DFT results

Crystal; System; Theory; Remark; E(+4/+3) − E_V, with E_V of amorphous InGaZnO4 [eV]
substitutional carbon (C_O) with additional hydrogen near the a-SiO2/a-InGaZnO4 heterointerface; 6.4 Å into the amorphous InGaZnO4 from interface 2; r²SCAN; "one site in one model; a metastable level in HSE06; the glass itself may hold the carrier; includes a wider rearrangement of the stack; an unsure charge correction; its depth differs with its charge; the same calculation in HSE06 missed its lab check"; 0.55